hexagonal Mg2Ge3O8 (P63mc) / DFT (PBE) / CBM effective mass 0.31 m_0